Simulation summary

Q: What does HSEsol give for the Vac_B–H_i center in zinc-blende boron arsenide (minimum-energy configuration at every charge state) (remark: not checked against measurements)?
A: The lowest principal value of the elastic dipole (positive if it expands the crystal) (charge 0) is -0.1 eV, the middle principal value of the elastic dipole (positive if it expands the crystal) (charge 0) is -0.1 eV and the highest principal value of the elastic dipole (positive if it expands the crystal) (charge 0) is 8.3 eV.

Q: What does transition-state theory on r2SCAN+rVV10 give for aniline adsorbed on clean Rh(111) surface (10 Pa gas pressure, 0.99 nm² cell) (remark: r2SCAN+rVV10's magnetism here may be an artefact)?
A: The log10 of the equilibrium fractional coverage by the intact molecule, ignoring reactions (250 °C) is 0.0.

Q: What does r²SCAN give for a self-supporting film (orientation (100), thickness 0.88 nm) of cobalt monosilicide [P213] (16 atomic planes, Co/Si-terminated top and bottom, each cut 0.87 Å above the next Co/Si plane, 300 K, J ∥ higher-σ in-plane <100> axis) (remark: not checked against measurements; magnetic here, unlike the bulk, perhaps spuriously; functionals differ widely on its moments)?
A: The ballistic conductance per width (Fermi level shifted by -0.2 eV) is 2.99 G₀/nm, the ballistic conductance per width (Fermi level shifted by -0.1 eV) is 2.41 G₀/nm, the ballistic conductance per width (Fermi level shifted by +0.1 eV) is 2.30 G₀/nm and the ballistic conductance per width (Fermi level shifted by +0.2 eV) is 3.47 G₀/nm.

Task: estimate the HSE result for the Mg_Si–Vac_C center in 4H-silicon carbide (4H polytype, charge -1, spin 1/2, on the hexagonal site of C and the quasi-cubic site of Si, about Cs symmetry, nucleus: Si with 3 C at 1.88 Å, with the most spin) (remark: the isotropic part lacks core polarization).
Answer: isotropic ²⁹Si hyperfine coupling a -348 MHz and axial ²⁹Si hyperfine coupling b (A∥ = a + 2b) -50.2 MHz

Q: What does r2SCAN + T-matrix and Boltzmann transport give for the C_P defect in indium phosphide ([defect] = 1×10²⁰ cm⁻³, q = -1, ignoring scattering from mobile carriers) (remark: this method missed its lab check on dopants that give free carriers)?
A: The lattice thermal conductivity at 300 K (with only the defect's mass change) is 60.6 W/(m K).

Task: estimate the r2SCAN+rVV10 result for the reaction F* + H* → HF (ligand's removal by adsorbed hydrogen; following HF → F* + H*) on Ir(111) clean surface (1.02 nm² surface cell) (remark: not checked against measurements).
Answer: reaction energy (to the separated products) 0.28 eV, reaction energy (to the adsorbed products, before desorption) 0.04 eV and desorption energy of the gaseous product 0.23 eV

Task: estimate the PBE0-D3(BJ)//ωB97X-D3(BJ) result for dissociative electron ionisation of an isolated SnF(OH) molecule giving neutral Sn(OH), F⁺ and 2 outgoing electrons (remark: not checked against measurements).
Answer: thermochemical threshold energy at 0 K 22.62 eV

Q: What does r2SCAN+rVV10 give for SiH3N(CH3)2/Ni(111) (clean surface) (coverage 1.20 per nm², reacted: split into SiC2H8N (on Ni) and H (on Ni), 1 Si-H bond opened)?
A: The nonlocal dispersion term of the adsorption energy is -0.57 eV.